Computed values

GaV3 [P6_3/mmc] / LDA / formation energy from the elements: -0.11 eV per atom
In5Fe [I4/mcm] / PBEsol / formation energy from the elements: 0.10 eV per atom
Ti2Co3Al3 [P4mm] / HSE06 (remark: doubtful: it includes the strain energy of another functional's geometry) / formation energy from the elements: -0.18 eV per atom
CaRuFeP2 [I-4m2] / vdW-DF2 / formation energy from the elements: -0.72 eV per atom
PbHgSn2SeS3 [Cm] / PET-OMat-S (machine-learned potential) / formation energy from the elements: -0.35 eV per atom
ordered Mg0.5Zn0.5Se [P-6m2] / LDA / formation energy from the elements: -0.81 eV per atom
Sn3Pb2CdTe5Se [Cm] / PET-MAD-S 1.6 (machine-learned potential) / formation energy from the elements: -0.40 eV per atom
KrF2 [Fm-3m] / r2SCAN (remark: doubtful: it includes the strain energy of another functional's geometry) / formation energy from the elements: 0.78 eV per atom; vs observed: KrF2 (solid): formation enthalpy 20 kJ/mol (298 K)
Cu12Zn3Sn [P4/mmm] / r2SCAN (remark: doubtful: it includes the strain energy of another functional's geometry) / formation energy from the elements: -0.03 eV per atom
HfTiMo2N2 [Pm] / LDA / formation energy from the elements: -1.32 eV per atom
C18H10Te4 [P-1] / r2SCAN+D3(BJ) / formation energy from the elements: 0.16 eV per atom
VMgO3 [R-3], ferromagnetic configuration / LDA (remark: doubtful: it includes the strain energy of another functional's geometry) / formation energy from the elements: -2.89 eV per atom
AlCu3Ti [Cmcm] / HSE06 / formation energy from the elements: -0.22 eV per atom
Ir3ZrY2 [P4/mmm] / PET-MAD-S 1.6 (machine-learned potential) / formation energy from the elements: -0.92 eV per atom
NiFe7 [Cmmm] / vdW-DF-C09 (remark: doubtful: it includes the strain energy of another functional's geometry) / formation energy from the elements: 0.01 eV per atom
Mo3Pt3Co2 [Pmm2] / MACE-MPA-0 (machine-learned potential) / formation energy from the elements: -0.06 eV per atom
K3SiH7 [P4/mbm] / SevenNet-l3i5 (machine-learned potential) / formation energy from the elements: -0.15 eV per atom
InNbHfC [P-3m1] / OFR2 / formation energy from the elements: -0.69 eV per atom
ReWNb2S8 [Pmm2] / HSE06 (remark: doubtful: it includes the strain energy of another functional's geometry) / formation energy from the elements: -0.89 eV per atom
HgSnBi2 [P42/mmc] / PBEsol / formation energy from the elements: 0.05 eV per atom
BeNaAs [P4/nmm] / MS2 (remark: doubtful: it includes the strain energy of another functional's geometry) / formation energy from the elements: -0.44 eV per atom
Al3CoNb2 [R-3m] / r2SCAN / formation energy from the elements: -0.47 eV per atom
Al5Ir4Pt [P4/m] / BLYP (remark: doubtful: it includes the strain energy of another functional's geometry) / formation energy from the elements: -0.95 eV per atom
In7P2As3Sb2 [R3m] / r2SCAN / formation energy from the elements: -0.31 eV per atom